Within HISS, TiAgZnGa [P4mm, tetragonal] is found to have a density of states within about 0.2 eV of the Fermi level of 0.309 states/eV per atom and a mean Fermi velocity of 7.221 10⁵ m/s.

Within rVV10, NbSnS2Se2 [P-3m1, trigonal] is found to have a volume of 23.1 Å³/atom.

ordered PdIn0.5Al0.5 [Fm-3m, cubic] was studied in DFT-PBEsol, where its Poisson's ratio (Hill average) equals 0.407, its longitudinal speed of sound in a polycrystal equals 4.565 km/s, its transverse speed of sound in a polycrystal equals 1.811 km/s and its elastic Debye temperature equals 244.1 K.

Al3TaO7 [C2221, orthorhombic] was studied in r2SCAN+rVV10, where its mean electron mass equals 1.09 m_e.

Within PET-MAD-S 1.6 (machine-learned potential), ScAuS2 [P3m1, trigonal] is found to have an energy of formation of -1.28 eV/atom.

Within vdW-DF-cx, SnPbAuBr7 [P1, triclinic] (remark: doubtful: it includes the strain energy of another functional's geometry) is found to have an energy of formation of -0.82 eV/atom.

Within DFT-PBEsol, LiBrF6 [R-3m, rhombohedral] (remark: without LO-TO splitting) is found to have a top optical phonon of 567 cm-1.

Within DD-RSH-CAM, ScBiSb2Se2Te4 [Pm, monoclinic] (+1.5% equibiaxial strain in (010), other strain components zero) is found to have a calculated band gap of 0.95 eV.

ordered CdSe0.5Te0.5 [I-42d, tetragonal] was studied in DFT-r2SCAN, where its energy of formation equals -0.65 eV/atom.

FrRbAg2TeSe [C2/m, monoclinic] was studied in HISS, where its calculated band gap equals 1.39 eV.

Within HSEsol, FeGaSi [F-43m, cubic] (constrained to the FeGaGe lattice) is found to have a spin polarisation near the Fermi level of -17.31 % and a largest spin moment on one atom of 2.182 μB.

Within DFT-PBEsol, Li4OBr2 [I4/mmm, tetragonal] (uniaxial ε_[110] = +2.25%, ε_⊥ = 0) is found to have an energy relative to the unstrained cell of 1.742 meV/atom and a uniaxial stress, positive in tension of 1.646 GPa.

Within PBEsol+DMFT, Mg3Ni5PdSb3 [Imm2, orthorhombic] is found to have a largest lasting moment of a d shell in the paramagnet of 0.042 μB, a largest instantaneous moment of a d shell of 0.865 μB and a mass enhancement of the quasiparticles of 1.193.

Within DFT-r2SCAN, Ga5PAsSb3 [R3m] (+0.5% uniaxial strain along [11-20]) is found to have an energy relative to the unstrained cell of 0.142 meV/atom and a uniaxial stress, positive in tension of 0.388 GPa.

Within DFT-r2SCAN, Ga4AlBN6 [R3, rhombohedral] (under an applied pressure of 2 GPa) is found to have a lowest optical phonon at the zone centre (negative if imaginary) of 166.1 cm⁻¹.

WRu5 [P-62m, hexagonal] was studied in DFT-HSE06, where its calculated band gap equals 0.00 eV.